Calculated properties

crystal  symmetry  method  net magnetization [μ_B/atom]
orthorhombic Sc₃Os₃Ge₂B  No. 62  r²SCAN  0.00
monoclinic Cs₃TaSb₈  No. 5  r2SCAN+rVV10  0.00
orthorhombic BiInS₂  No. 63  r2SCAN+rVV10  0.00
AlTi4N5  I4/mmm  r²SCAN  0.00